compound	symmetry	method	volume [Å³ per atom]
AcBi3S6	P21/m	r²SCAN+rVV10	26.6
RhPt4Cu3	I4/mmm	DFT-r2SCAN	13.8
SrZrF6	R-3m	DFT-r2SCAN	14.2
CaNi3Cu2	P6/mmm	DFT-r2SCAN	13.8
Cu5Ga2S7	C2	DFT-r2SCAN	18.0
Ho3CuSiSe7	P6_3	DFT-r2SCAN	22.8
ZnPd2AuO6	Cmmm	DFT-r2SCAN	11.4
VSeBr	C2/m	r²SCAN+rVV10	23.3